First-principles data

Within DFT-PBEsol, Ni₈Al [I4/mmm, No. 139] (remark: without LO-TO splitting) is found to have a highest Γ-point phonon frequency of 345 cm^-1.

A neutral Cl-on-Tc antisite in TcF2Cl2 [Cmmm] (30-atom cell, from the pure elements) was studied in rVV10, where its defect formation enthalpy ΔH_f equals 4.87 eV.

Within r²SCAN+SOC, a neutral Hf monovacancy in Hf₆NO [R3̄, No. 148] (pure-element reservoirs, 32-atom supercell) (remark: doubtful: it includes the strain energy of another functional's geometry) is found to have a defect formation enthalpy ΔH_f of 3.56 eV.

Within DFT-PBEsol, a neutral Mo monovacancy (next to 8 Ta) in TiTa₂Mo₃ [P4/mmm, No. 123] (pure-element reservoirs, 24-atom supercell) is found to have a defect formation enthalpy ΔH_f of 3.27 eV.